{"compound": "NaLiB2O4", "space_group": "C2", "method": "LAK", "remark": "doubtful: it includes the strain energy of another functional's geometry", "relative energy taking the I-4 atomic ordering with 100% unlike-species pairs as zero [meV/atom]": -1.075}